| Compound | Functional | Remark | Total dielectric constant (electronic + ionic) |
|---|---|---|---|
| amorphous Sb21In7Se72 | r²SCAN | - | 16.970 |
| bismuth lanthanum titanium oxide glass (Bi0.69La0.22Ti0.09O1.545) | r²SCAN | a learned potential made the glass | 24.851 |
| Te-In-Ga-Se glass (14 at.% In, 8 at.% Ga and 5 at.% Se, balance Te) | r²SCAN | - | 28.286 |
| Se-Sb-Te glass (21 at.% Sb and 14 at.% Te, balance Se) | r²SCAN | - | 17.800 |
| amorphous In20Te80 | r²SCAN | - | 30.455 |
| bismuth tellurium oxide glass (Bi0.6Te0.4O1.7) | r²SCAN | a learned potential made the glass | 29.014 |
| amorphous As10Te90 | r²SCAN | - | 32.140 |
| Te-Se-Ge glass (16 at.% Se and 6 at.% Ge, balance Te) | r²SCAN | - | 29.021 |
| Ge-Se-In-Te glass (27 at.% Se, 13 at.% In and 12 at.% Te, balance Ge) | r²SCAN | a learned potential made the glass | 24.530 |
| Te-As glass (24 at.% As, balance Te) | r²SCAN | - | 24.158 |
| amorphous Ga28Se72 | r²SCAN | - | 10.789 |
| Te-Se-Ge glass (32 at.% Se and 24 at.% Ge, balance Te) | r²SCAN | a learned potential made the glass | 15.540 |
| Se-Sb glass (28 at.% Sb, balance Se) | r²SCAN | - | 17.311 |
| amorphous Sb32Se68 | r²SCAN | - | 17.965 |
| Se-Sb glass (7 at.% Sb, balance Se) | r²SCAN | - | 8.787 |
| amorphous Bi54Ti27Zn19 oxide | r²SCAN | a learned potential made the glass | 28.245 |